Simulation summary

Crystal & Symmetry & Case & Functional & Unit-cell parameter a [Å] & Cell length c [Å] & Density ρ [g/cm^3] & Average distance from each atom to its closest neighbor [Å] & Shortest Al nearest-neighbour distance [Å] & Distance from Al to its farthest first-shell neighbor [Å] \\
\hline
Al6 Au1 Cu1 La6 Si4 & P6̄2m & (0001) plane strained biaxially by +3% & r²SCAN & 7.478 & 8.638 & 5.431 & 2.883 & 2.684 & 2.998 \\